{"formula": "ScHfTi₂N₄", "sg": "P2/m, monoclinic", "xc": "r²SCAN", "formation energy from the elements [eV/atom]": -2.0}
{"formula": "AgIn₅Se₄S₄", "sg": "P4̄2m, tetragonal", "xc": "r2SCAN+rVV10", "formation energy from the elements [eV/atom]": -0.6}
{"formula": "Sc₂TaGe₂", "sg": "P4/mbm, tetragonal", "xc": "r²SCAN", "formation energy from the elements [eV/atom]": -0.7}
{"formula": "Sc₄Rh₃", "sg": "R3̄m, rhombohedral", "xc": "r²SCAN", "formation energy from the elements [eV/atom]": -0.9}
{"formula": "MoAl4", "sg": "Cm", "xc": "r²SCAN", "formation energy from the elements [eV/atom]": -0.3}
{"formula": "KCoUTe₃", "sg": "Cmcm, orthorhombic", "xc": "r2SCAN+rVV10", "formation energy from the elements [eV/atom]": -0.9}
{"formula": "LaFe₁₂B₆", "sg": "R3̄m, rhombohedral", "xc": "r²SCAN", "formation energy from the elements [eV/atom]": -0.2}
{"formula": "Rb₅Co₂O₄", "sg": "P1̄, triclinic", "xc": "r²SCAN", "formation energy from the elements [eV/atom]": -1.2}